Computed values

Within r2SCAN ΔSCF, Be replacing Ga neighboring Se replacing As in GaAs (gallium(III) arsenide) (charge 0, atom: Be with 3 As at 2.28 Å and 1 Se at 2.39 Å, part of the defect) (remark: such values missed their lab check, which had only other elements; one k-point can split like atoms by about 0.3 eV; functionals differ on Be's initial-state shifts) is found to have an initial-state contribution to the Be 1s core-level shift relative to substitutional Be on the Ga site in charge state -1 of 0.58 eV and a Be 1s XPS shift due to final-state effects (referenced to beryllium substituting for gallium in the -1 charge state) of 0.12 eV.